First-principles data

When Sc3GaBAlN6 (Cm) is calculated with PBEsol, the volume is 11 Å³/atom.
When a neutral Si vacancy (next to 3 Ni, 1 Pt and 5 Ti) in Ti2PtNiSi2 (Pmn21) (24-atom cell, from the pure elements) is calculated with PET-OMAD-S (machine-learned potential), the formation energy is 3.5 eV.
We ran PBEsol on NiAg2Cu3 (C2/m) and found that its volume is 13 Å³/atom.
We ran LDA on neutral Al on the As site (AlAs) (site 1 of 4) in ordered AlAs0.875Sb0.125 (C2) (32-atom host supercell) and found that its net spin moment of the cell is 0.001 μB and its largest spin moment on one atom is 0.000 μB.
When L12 hafnium trialuminide (111) (film 7.0 angstroms in thickness) is calculated with PBE, the work function is 4.5 eV.
We ran LDA on PdPTe (Cm) and found that its shortest distance between two atoms is 2.377 Å.
We ran r²SCAN+rVV10 on an Al substitutional on Ni (AlNi) in ilmenite nickel titanium trioxide (R-3) (site fraction 1/8) and found that its substitution energy is -3.7 eV.
In the lab, Al2O3 (C2/m) shows a band gap of 7.4 eV (θ). When θ-aluminum(III) oxide (C2/m) is calculated with r2SCAN, the calculated band gap is 5.3 eV.